{"formula": "hafnium ditelluride (HfTe2)", "sg": "P63mc, #186", "case": "neutral Hf_i defect, 24-atom supercell", "xc": "rVV10", "density of states within about 0.4 eV of the Fermi energy [states/eV per atom]": 0.470}